DFT results

Calculations on a-La₀.₆₅Nb₀.₂₉Hf₀.₀₆O₁.₈₂ with r2SCAN+rVV10 (remark: a learned potential made the glass) yield a density of 6.102 g/cm³, a Young's modulus of 82.7 GPa, a mean coordination of the cations of 6.72, a mean bond length of 2.351 Å and a formation energy of -3.53 eV/atom. Calculations on amorphous 72ZrO₂–28PbO (mol%) with r2SCAN+rVV10 (remark: a learned potential made the glass) yield a density of 6.280 g/cm³, a Young's modulus of 86.6 GPa, a mean coordination of the cations of 5.86, a mean bond length of 2.196 Å and a formation energy of -3.13 eV/atom. Calculations on a-AlSiMgZrOxNy (Al:Si:Mg:Zr = 36:31:17:16, O:N = 50:50) with r2SCAN+rVV10 (remark: a learned potential made the glass) yield a density of 3.449 g/cm³, a Young's modulus of 162 GPa, a mean coordination of the cations of 4.51, a mean bond length of 1.914 Å and a formation energy of -2.19 eV/atom. With r2SCAN+rVV10, we obtain for a-Ti₀.₈₅Si₀.₁Nb₀.₀₅O₂.₀₂₅ (remark: a learned potential made the glass) a density of 3.824 g/cm³, a Young's modulus of 119 GPa, a mean coordination of the cations of 5.54, a mean bond length of 1.921 Å and a formation energy of -3.22 eV/atom. With r²SCAN, we obtain for amorphous Ni₀.₅Mo₀.₁₇B₀.₃₃ alloy (remark: a learned potential made the glass) a density of 8.290 g/cm³, a mean coordination of 11.7, a mean bond length of 2.387 Å and a formation energy of -0.127 eV/atom. Calculations on amorphous 62.1SiO₂–24.2La₂O₃–13.7ZrO₂ (mol%) with r2SCAN+rVV10 (remark: a learned potential made the glass) yield a density of 4.449 g/cm³, a Young's modulus of 74.6 GPa, a mean coordination of the cations of 5.53, a mean bond length of 2.146 Å and a formation energy of -3.40 eV/atom. Calculations on amorphous Zr₀.₅₅Cu₀.₂₅Al₀.₂ alloy with r²SCAN (remark: a learned potential made the glass) yield a density of 6.277 g/cm³, a mean coordination of 12.1, a mean bond length of 2.988 Å and a formation energy of -0.162 eV/atom. Calculations on a-Ge₀.₁₁Te₀.₅Se₀.₃₉ with r2SCAN+rVV10 (remark: a learned potential made the glass) yield a density of 5.064 g/cm³, a Young's modulus of 17.2 GPa, a mean coordination of 2.30, a mean bond length of 2.585 Å and a formation energy of 0.00774 eV/atom. With r2SCAN+rVV10, we obtain for a-La₀.₉₁Hf₀.₀₉O₁.₅₄₅ (remark: a learned potential made the glass) a density of 6.487 g/cm³, a Young's modulus of 82.2 GPa, a mean coordination of the cations of 6.35, a mean bond length of 2.425 Å and a formation energy of -3.67 eV/atom. With r2SCAN+rVV10, we obtain for a-Si₀.₆Y₀.₄O₁.₈ (remark: a learned potential made the glass) a density of 3.589 g/cm³, a Young's modulus of 80.9 GPa, a mean coordination of the cations of 4.97, a mean bond length of 1.985 Å and a formation energy of -3.33 eV/atom. Calculations on amorphous Sb44Ge16Si10S30 with r2SCAN+rVV10 (remark: a learned potential made the glass) yield a density of 4.488 g/cm³, a Young's modulus of 29.1 GPa, a mean coordination of 3.01, a mean bond length of 2.562 Å and a formation energy of -0.145 eV/atom. Calculations on a-Ge₀.₂₆Te₀.₅Se₀.₂₄ with r2SCAN+rVV10 (remark: a learned potential made the glass) yield a density of 4.997 g/cm³, a Young's modulus of 17.8 GPa, a mean coordination of 2.57, a mean bond length of 2.578 Å and a formation energy of -0.0200 eV/atom. Calculations on amorphous Ni₀.₄Co₀.₂₉Fe₀.₁₈B₀.₁₃ alloy with r²SCAN (remark: a learned potential made the glass) yield a density of 8.341 g/cm³, a mean coordination of 12.1, a mean bond length of 2.440 Å and a formation energy of 0.0253 eV/atom. With r2SCAN+rVV10, we obtain for amorphous Zr50Bi25Nb25 oxide (remark: a learned potential made the glass) a density of 6.007 g/cm³, a Young's modulus of 92.3 GPa, a mean coordination of the cations of 5.99, a mean bond length of 2.132 Å and a formation energy of -2.95 eV/atom. Calculations on a-Ge₀.₁₅Sb₀.₂₃Te₀.₂Se₀.₄₂ with r2SCAN+rVV10 (remark: a learned potential made the glass) yield a density of 5.092 g/cm³, a Young's modulus of 18.6 GPa, a mean coordination of 2.64, a mean bond length of 2.610 Å and a formation energy of -0.122 eV/atom. Calculations on amorphous Sb5Te72Se23 with r2SCAN+rVV10 (remark: a learned potential made the glass) yield a density of 5.561 g/cm³, a Young's modulus of 18.8 GPa, a mean coordination of 2.27, a mean bond length of 2.758 Å and a formation energy of 0.0851 eV/atom.